DFT results

Calculations on the coincidence interface of tetragonal MoSi2(110) with Ti-terminated TiN(111) (domain-matched at 4:9 surface unit cells, 0.1° twist, TiN carrying strains of 0.9% and 0.6%) with r2SCAN (remark: an idealized interface) yield a shortest distance between molybdenum and nitrogen atoms on opposite sides of the interface of 3.60 Å, a shortest distance between molybdenum and titanium atoms on opposite sides of the interface of 2.52 Å, a shortest distance between silicon and nitrogen atoms on opposite sides of the interface of 3.49 Å and a shortest distance between silicon and titanium atoms on opposite sides of the interface of 2.47 Å.